First-principles data

TlCu₂SbS₄ (#40) / HSE06 hybrid DFT / E_form: -0.19 eV/atom
CaGa₂Si₂As₄ (#166) / r²SCAN+rVV10 / E_form: -0.43 eV/atom
Y₃SnN₄ (#221) / r2SCAN meta-GGA / E_form: -1.32 eV/atom
BaAg₂SnTe₄ (#23) / r²SCAN+rVV10 / E_form: -0.63 eV/atom